Simulation summary

Calculations on Ag7Cd [Cmmm] (+1% biaxial strain in the (010) plane) with GGA-PBEsol yield a longest distance from Ag to its first shell of neighbours of 2.940 Å and a strain normal to the (010) plane of -1.323 %. With GGA-PBEsol, we obtain for Ag$_2$AuSn [P3m1] (biaxial ε$_∥$ = +1.5%, (0001) plane) (remark: doubtful) a longest distance from Ag to its first shell of neighbours of 3.075 Å. Calculations on AgP$_2$ [P2$_1$/c] (biaxial ε$_∥$ = +2%, (001) plane) with GGA-PBEsol yield a longest distance from Ag to its first shell of neighbours of 2.815 Å and a strain normal to the (001) plane of -2.271 %. Calculations on LiAg$_3$Ir$_2$O$_6$ [C2/m] (-1% [010] uniaxial strain) with GGA-PBE yield a longest distance from Ag to its first shell of neighbours of 2.131 Å and a mean transverse strain of 0.287 %. Calculations on Ag$_3$Cd [Pnnm] (biaxial ε$_∥$ = -0.5%, (100) plane) with GGA-PBEsol yield a longest distance from Ag to its first shell of neighbours of 2.928 Å and a strain normal to the (100) plane of 0.521 %. Calculations on W3Ag2 [Fmmm] (-1.2% biaxial strain in the (100) plane) with GGA-PBEsol yield a longest distance from Ag to its first shell of neighbours of 3.206 Å and a strain normal to the (100) plane of 1.375 %. Calculations on Ni$_3$Ag$_3$GaBi [Pmm2] (external pressure of 10 GPa) with GGA-PBEsol yield a longest distance from Ag to its first shell of neighbours of 2.814 Å and a change in volume of -10.70 %. With r²SCAN, we obtain for AgIn [C2/m] (biaxial ε$_∥$ = -1.2%, (001) plane) a longest distance from Ag to its first shell of neighbours of 3.521 Å and a strain normal to the (001) plane of 0.800 %. With r²SCAN, we obtain for Ag$_6$GaSb [Pmm2] (-1.5% [100] uniaxial strain) a longest distance from Ag to its first shell of neighbours of 3.231 Å and a mean transverse strain of 0.625 %. With GGA-PBEsol, we obtain for LiAgP$_2$S$_6$ [C2] (biaxial ε$_∥$ = -0.5%, (010) plane) a longest distance from Ag to its first shell of neighbours of 2.590 Å and a strain normal to the (010) plane of 0.522 %. With GGA-PBEsol, we obtain for AgCu2Al [Imm2] (-2.4% uniaxial strain along [001]) a longest distance from Ag to its first shell of neighbours of 2.788 Å and a mean transverse strain of 1.132 %. Calculations on W$_3$Ag [P2/m] (-1% [010] uniaxial strain) with GGA-PBE yield a longest distance from Ag to its first shell of neighbours of 3.308 Å and a mean transverse strain of 0.470 %. With GGA-PBEsol, we obtain for InAg$_3$O$_2$ [Cmce] a longest distance from Ag to its first shell of neighbours of 2.062 Å. With r²SCAN, we obtain for HfZr$_5$Au$_2$Ag [Fmm2] a longest distance from Ag to its first shell of neighbours of 3.221 Å. With GGA-PBEsol, we obtain for PdAg$_2$ZnAl$_4$ [Amm2] (biaxial ε$_∥$ = -0.8%, (010) plane) a longest distance from Ag to its first shell of neighbours of 3.012 Å and a strain normal to the (010) plane of 1.808 %. Calculations on AgInSn [Cm] (biaxial ε$_∥$ = +2%, (010) plane) with GGA-PBE yield a longest distance from Ag to its first shell of neighbours of 3.191 Å and a strain normal to the (010) plane of -2.706 %.